Simulation summary

crystal  functional  remark  zero-point energy change on adsorption [eV]  work function change on adsorption (one adsorbate per 1.0 nm²) [eV]  highest harmonic wavenumber of the adsorbate [cm-1]
Al(C₂H₅)₃ on the Al-terminated (100) surface of NiAl  rev-vdW-DF2  some starts fell apart, so it may be short-lived  0  -0.41  3015